Calculated properties

rev-vdW-DF2//r²SCAN+rVV10 run on amorphous Si₃N₄ with 4.3×10¹⁴ cm⁻² NH₂ and 4.3×10¹⁴ cm⁻² NH, reaction Ru(C6H6)(chd) → Ru(C6H6)* + chd (Ru(C6H6)(chd) = (benzene)(1,3-cyclohexadiene)ruthenium) at a full inhibitor layer of acetic acid (bound by AcOH + NH2* → C2H3O2* + NH3; 4.3 per nm²), less one molecule per cell,, 1.16 nm² cell (remark: not checked against measurements; from a constrained structure, not a true saddle; its edge-sharing tetrahedra may be unusually reactive; one patch of a glass that a learned potential made; the constraint may raise the top; the slab has a lower form) finished: ETS relative to the separated reactants = 2.77 eV, ETS − EIS, with the adsorbed state as initial state (IS) = 3.49 eV, ΔETS, inhibited minus uninhibited surface, each at its best site = 0.96 eV
HISS run on a Si vacancy with added 3 H near the interface of SiO2 on Si(001) (model 3), 3.4 Å into the Si from interface 1 (remark: one site in one model; the same calculation in HSE06 missed its lab check) finished: +1/0 trap level above the silicon valence band edge = 0.16 eV, 0/-1 trap level above the silicon valence band edge = 1.20 eV
r²SCAN+rVV10 run on Y₂Si₂O₇ in non-crystalline form, reaction Si-O + H2O → Si-OH + H-O of one molecule with one Si-O bond, at one 1.62 Å bond picked as typical, with the attacked Si bonded to 4 O, and the leaving O to 1 Si and 2 Y at angles of 96° and 122° to the bond (remark: this method missed its lab check on reaction energies; a learned potential made the glass; other bonds change too; the search is unsure in glasses with a metal; the molecule splits at another bond first; the attacked bond doesn't fully break) finished: Gibbs free energy of reaction at 25 °C with each gas at 1 bar = 1.59 eV, Gibbs free energy of reaction at 400 °C with each gas at 1 bar = 2.27 eV, Gibbs free energy of reaction at 900 °C with each gas at 1 bar = 3.16 eV
PBEsol run on Mo (No. 229), Co solute atom at the (110) surface, unreconstructed, with the step along [1-11], on the vicinal (5 4 -1) surface with terraces 11.5 Å wide, one Co per 8.1 Å of step, with Co in place of a top-layer Mo atom in the terrace's middle (remark: converged only to about 0.04 eV) finished: work function minus that of the bare surface = -0.01 eV